Formula	Case	Method	Remark	Result
H abstraction from adsorbed SiH3OC(CH3)(CHC(CH3)(O)), giving SiH2OC(CH3)(CHC(CH3)(O))* + H*, on Si-terminated CoSi2(111)	-	rev-vdW-DF2	not checked against measurements; a lower, chelated state may have been missed	ΔE_rxn (species adsorbed separately) -1.15 eV
gas-phase reaction W(C6H6)(CO)3 → W(CO)3 + C6H6	-	a collision-limit estimate on PBE0-D3(BJ)	not checked against measurements	log10 of an upper bound on the high-pressure rate constant in s⁻¹ at 200 °C -16.4; log10 of an upper bound on the high-pressure rate constant in s⁻¹ at 300 °C -10.3; log10 of an upper bound on the high-pressure rate constant in s⁻¹ at 400 °C -6.0
gaseous GaBr3(NHMe2)	name: tribromo(dimethylamine)gallium	ωB97M-V//ωB97X-D3(BJ)	not checked against measurements	vertical ionization energy 10.02 eV; adiabatic ionisation energy 9.29 eV; electron affinity E(optimized neutral) − E(optimized anion) 0.91 eV; VDE (anion) 2.49 eV
gas-phase reaction ZrHCl3 → ZrHCl2 + Cl	-	ωB97M-V//PBE0-D3(BJ)	not checked against measurements	BDE at 298 K 494.4 kJ mol⁻¹; Gibbs free energy of reaction at 298 K and 1 bar 451 kJ mol⁻¹; Gibbs free energy of reaction at 500 K and 1 bar 422 kJ mol⁻¹; Gibbs free energy of reaction at 700 K and 1 bar 393 kJ mol⁻¹
clean Ru(0001)	reaction SiH2Cl* → SiH2* + Cl* (further dissociation; following SiH2Cl2 → SiH2Cl* + Cl*; the grafted Si is bonded to three Ru of the surface), surface supercell of 1.01 nm²	r²SCAN+rVV10	a ligand had already left the adsorbed group, unlike in the equation; the starting fragment isn't quite the equation's	Bader charge of reacting Ru (TS) 0.03 e; Bader charge of reacting Si (TS) 0.72 e; Bader charge of reacting Cl (TS) -0.54 e
zinc blende AlN with B on 12.5% of the cation sites	stress-free, one quasi-random Al42B6N48 cell	LDA	not checked against measurements	ΔE vs. wurtzite (B4) 36.7 meV per formula unit
initially bare Al(110), after adsorbing 13.3 H per nm²	removal of one surface atom as AlH3(g), 0.90 nm² cell	rev-vdW-DF2//r²SCAN+rVV10	not checked against measurements; a rebuilt layer, which a real surface needn't reach; an upper bound	energy of removal at the most favourable site found, using surface ligands where any are needed 1.61 eV
amorphous SiO2 with 4.1 OH per nm²	reaction [C4H9O3P]H* + HfI4 → [C4H9O3P]HfI3* + HI at a full inhibitor layer of butylphosphonic acid (bound by BuPO3H2 + OH* → PC4H10O3* + H2O; 3.4 per nm²), less one molecule per cell,, 1.45 nm² cell, gas at 10 Pa	transition-state theory on optB88-vdW//r²SCAN+rVV10	not checked against measurements; a chelated product may be lower; from a constrained structure, not a true saddle; one patch of a glass that a learned potential made; the products lie above the transition state; the slab has a lower form; with estimated vibrations	base-10 logarithm of the per-site net rate in s⁻¹ at 150 °C, assuming no competing reactions 3.8; base-10 logarithm of the per-site net rate in s⁻¹ at 250 °C, assuming no competing reactions 3.9; base-10 logarithm of the per-site net rate in s⁻¹ at 350 °C, assuming no competing reactions 3.9